First-principles data

Calculations on NaN3 (Cm) with DFT-r2SCAN yield a magnetization M of 0.00 μB per atom.
Calculations on AlMgSi (No. 62) with DFT-PBEsol yield a magnetization M of 0.00 μB per atom.